C in Fd-3m was studied in LDA, where its calculated E_g (direct) equals 5.640 eV. Experimentally, it has a smallest direct gap of 7.3 eV (diamond, 298 K).

Within WC, GeSi3 in C2/m (+0.75% uniaxial strain along [100]) is found to have a calculated E_g (direct) of 0.748 eV.